r2SCAN+rVV10 run on bare Ge(100), with buckled dimers (p(2×2)), BCl3 adsorbed, 1.28 nm² cell (remark: the adsorbed molecule has a nearly broken bond) finished: shortest B–Ge distance between the molecule and the surface (B in the molecule, Ge in the surface) = 2.10 angstrom, shortest Cl–Ge distance between the molecule and the surface (Cl in the molecule, Ge in the surface) = 2.41 angstrom, maximum fractional increase in the molecule's B-Cl bond length upon adsorption = 25 %
r2SCAN+rVV10 run on adsorbate-free Si0.5Ge0.5(100) with p(2×2) dimer buckling, BCl3 adsorbed, supercell area of 1.22 nm² (remark: one random arrangement of the alloy) finished: shortest B–Ge distance between the molecule and the surface (B in the molecule, Ge in the surface) = 3.29 angstrom